Calculated properties

According to optB88-vdW//rev-vdW-DF2, SiHBr2* dissociation to SiBr2* + H* at the (111) surface of molybdenum (remark: the same calculation in rev-vdW-DF2 missed its lab check; the path may rise further; only an estimate, as no saddle converged; further bonds break past the saddle) has an intrinsic activation energy of the surface step, from the adsorbed reactant of 0.21 eV.
According to optB88-vdW//rev-vdW-DF2, CH2NC* dissociation to CHNC* + H* at the (0001) surface of ruthenium (remark: the same calculation in rev-vdW-DF2 missed its lab check) has an intrinsic activation energy of the surface step, from the adsorbed reactant of 0.55 eV.
At the RPBE//rev-vdW-DF2 level, the elementary step CH3NH2* + * → CH3* + NH2* on Ir(111) (remark: a stray imaginary mode, so a lower structure may lie near) shows an intrinsic activation energy of the surface step, from the adsorbed reactant of 2.65 eV and an ETS − E(gas-phase reactant) of 1.90 eV.
According to RPBE//rev-vdW-DF2, loss of one H from AlH2(N(CH3)3)* to form AlH(N(CH3)3)* and H* on cobalt (0001) has an intrinsic activation energy of the surface step, from the adsorbed reactant of 0.06 eV.
At the r2SCAN+rVV10//rev-vdW-DF2 level, NHN* dissociation to N2* + H* at the (111) surface of rhodium (remark: the same calculation in rev-vdW-DF2 missed its lab check; the saddle is mainly another motion than the bond's breaking; the slab's lower magnetic state isn't used) shows an intrinsic activation energy of the surface step, from the adsorbed reactant of 0.78 eV.
At the RPBE//rev-vdW-DF2 level, surface decomposition of SiClI2* to SiClI* + I* on the Si termination of tetragonal-phase WSi2(112) shows an intrinsic activation energy of the surface step, from the adsorbed reactant of 0.29 eV.
At the rev-vdW-DF2 level, the dissociation of adsorbed CH2NH to adsorbed CH2 and NH on N-terminated ε-TaN(10-11) (remark: this method missed its lab check) shows an intrinsic activation energy of the surface step, from the adsorbed reactant of 1.38 eV and an ETS − E(gas-phase reactant) of -1.95 eV.
At the RPBE//rev-vdW-DF2 level, SiClN(CH3)2* → SiN(CH3)2* + Cl* on the Mo/Si-terminated (110) surface of tetragonal MoSi2 shows an intrinsic activation energy of the surface step, from the adsorbed reactant of 0.31 eV.
According to rev-vdW-DF2, the reaction CH2CCH* → CH2C* + CH* on Si/Ti-terminated C54-TiSi2(131) (axes a < b < c) (remark: this method missed its lab check; a much lower path may exist) has an intrinsic activation energy of the surface step, from the adsorbed reactant of 1.12 eV.
At the rev-vdW-DF2 level, formation of cyclo[C(CHCH2)CHCHCHCH]* and H* from cyclo[C(CHCH3)CHCHCHCH]* on the Ni(111) facet (remark: this method missed its lab check) shows an intrinsic activation energy of the surface step, from the adsorbed reactant of 0.54 eV and an ETS − E(gas-phase reactant) of -2.29 eV.
According to r2SCAN+rVV10//rev-vdW-DF2, the reaction Al(iPr-amd)* → Al* + iPr-amd* on Cu(111) (iPr-amd: N,N'-diisopropylacetamidinate) (remark: the same calculation in rev-vdW-DF2 missed its lab check) has an intrinsic activation energy of the surface step, from the adsorbed reactant of 1.93 eV.
According to RPBE//rev-vdW-DF2, cleavage of chlorine from surface-bound SiCl2F, with SiClF and Cl both staying adsorbed, on TaSi2(10-12) terminated by silicon has an intrinsic activation energy of the surface step, from the adsorbed reactant of 0.29 eV.